Simulation summary

According to DFT-r2SCAN, a molecule of O₂ occupying an interstice of a low-density amorphous InGaZnO₄ network (mass density 5.53 g/cm³) (0 charge state, spin-triplet O₂ molecule, neither O coordinated to a metal) (remark: a learned potential made the glass) has a length of the O-O bond of 1.204 angstrom, a highest defect-mode frequency in the harmonic, fixed-host approximation of 1613 cm^-1 and a mean QTAIM charge of those O atoms of -0.01 e.